Calculated properties

We ran DFT (r2SCAN) on the recoil ejection of SiH2 from the surface of H/Si(100)-(2×1) (1 H per dimer atom) + HCl (1.7 nm⁻²) (entire SiH$_{2}$ fragment knocked perpendicularly away from the surface, initially held by 2 Si–Si bonds with its Si atom 1.82 Å lower than the highest atom, lateral cell area 1.18 nm², 0 K) (remark: Bader's method divides the host's own bonds unreliably) and found that its initial Bader charge of the Si recoil atom is 1.24 e and its mean Bader charge on the bonded Si neighbors before the kick is -0.01 e.
We ran DFT (r2SCAN) on the recoil ejection of SiCl3 from the surface of dimerized Si$_{0.5}$Ge$_{0.5}$(100) (2×1) precovered with one H per dimer atom and loaded with an additional 2.4 HCl per nm² (T = 0 K, supercell area 1.22 nm², outward normal recoil of the whole SiCl$_{3}$ species, with its Si atom 1.08 Å deeper than the topmost atom and 1 Si–Ge bond to the surface) (remark: Bader's method divides the host's own bonds unreliably) and found that its initial Bader charge of the Si recoil atom is 2.14 e and its mean Bader charge on the bonded Ge neighbors before the kick is -0.22 e.